Simulation summary

When the (001) surface of Rb4Y2ZnHfO8 (Cmce) is calculated with r2SCAN+rVV10 (remark: the crystal distorts in a learned potential), the semi-local DFT ionization potential (IP) is 1.13 eV and the electron affinity at the semilocal level is -2.50 eV. We ran r2SCAN+rVV10 on the (0001) Mg4CsSbTe3 surface (P-3m1) (remark: about 2.4 eV more on a face of like energy) and found that its semi-local DFT ionization potential (IP) is 1.29 eV and its electron affinity at the semilocal level is -0.21 eV. When the (0001) Ga4Mg2O2S5Cl2 surface (P-3m1) is calculated with r2SCAN+rVV10, the semi-local DFT ionization potential (IP) is 8.58 eV and the electron affinity at the semilocal level is 7.51 eV. We ran r2SCAN+rVV10 on the (100) Cu2Si2S5 surface (Cmc2_1) (against: water) and found that its semi-local DFT ionization potential (IP) is 5.20 eV and its electron affinity at the semilocal level is 3.39 eV. When the (0001) Mo2HfO8 surface (P-3m1) is calculated with r2SCAN+rVV10, the semi-local DFT ionization potential (IP) is 9.18 eV and the electron affinity at the semilocal level is 5.42 eV. When the (11-20) surface of RbKSe2 (P-62m) is calculated with r2SCAN+rVV10 (remark: from the mean of two faces 0.3 eV apart; about 0.9 eV more on a face of like energy), the semi-local DFT ionization potential (IP) is 2.98 eV and the electron affinity at the semilocal level is 1.82 eV. When the (001) W3V2O14 surface (Cm) is calculated with r2SCAN+rVV10, the semi-local DFT ionization potential (IP) is 8.99 eV and the electron affinity at the semilocal level is 7.15 eV. When the (001) Mg2Rb6O5 surface (P4_2/mnm) is calculated with r2SCAN, the semi-local DFT ionization potential (IP) is 1.86 eV and the electron affinity at the semilocal level is -0.15 eV. We ran r2SCAN+rVV10 on the (0001) Sn2GeS6 surface (P-31m) and found that its semi-local DFT ionization potential (IP) is 6.93 eV and its electron affinity at the semilocal level is 5.41 eV. When the (02-21) rhombohedral AlBiO3 surface (R3c) is calculated with r2SCAN (remark: from the mean of two faces 0.9 eV apart), the semi-local DFT ionization potential (IP) is 6.18 eV and the electron affinity at the semilocal level is 2.74 eV. We ran r2SCAN+rVV10 on the (101) surface of Al2Ge2TeO10 (P42/mnm) (remark: about 1.0 eV more on a face of like energy) and found that its semi-local DFT ionization potential (IP) is 7.87 eV and its electron affinity at the semilocal level is 5.32 eV. When the (12-1) Sn2RaO5 surface (P-1) is calculated with r2SCAN (remark: about 0.9 eV more on a face of like energy), the semi-local DFT ionization potential (IP) is 5.82 eV and the electron affinity at the semilocal level is 2.83 eV.